compound	symmetry	case	functional	remark	ΔEf [eV]
ordered In0.75Ga0.25P0.5As0.5	P-4m2	neutral Ga-on-As antisite defect (site 3 of 3), 32-atom simulation cell, with respect to the elemental phases	MACE-MPA-0 (machine-learned potential)	-	1.07
Rb4TlF5	I4	neutral vacancy on the F sublattice (6-fold site), 40-atom simulation cell, with respect to the elemental phases	r2SCAN+rVV10	-	5.88
InGa3Al3N7	R3m	neutral vacancy on the Al sublattice (site 1 of 3), 42-atom simulation cell, with respect to the elemental phases	HSE06	doubtful: it includes the strain energy of another functional's geometry	9.29
ordered Sc0.5Al0.5N	Pm	neutral vacancy on the Al sublattice (site 3 of 4), 32-atom simulation cell, with respect to the elemental phases	HSE06	doubtful: it includes the strain energy of another functional's geometry	8.66
Ba2AgZn3In4	P-4m2	neutral H interstitial, 30-atom cell, from the pure elements	HSE06	doubtful: it includes the strain energy of another functional's geometry	0.01
ordered NbGa1.5Al1.5	P-4m2	neutral Ga-on-Nb antisite defect, 32-atom simulation cell, with respect to the elemental phases	BEEF-vdW	-	3.00
CaMgCu	Pbcm	neutral Mg-on-Ca antisite defect, 24-atom simulation cell, with respect to the elemental phases	PBEsol	-	0.46
V7Al	Cmmm	neutral vacancy on the vanadium sublattice (next to 2 Al and 6 V), 32-atom host supercell, Al-rich regime	LDA	doubtful: it includes the strain energy of another functional's geometry	2.89